Calculated properties

RuB (P-6m2) (+1% isotropic strain within the (10-10) plane) was studied in r2SCAN meta-GGA (remark: without LO-TO splitting), where its top zone-centre optical mode equals 530 1/cm.

Within HSEsol, ReCoB2 (Amm2) (remark: without LO-TO splitting) is found to have a top zone-centre optical mode of 766 1/cm.